Calculations on cubic F6SiSr (Fm-3m) with r²SCAN yield a heat of formation of -3.77 eV per atom.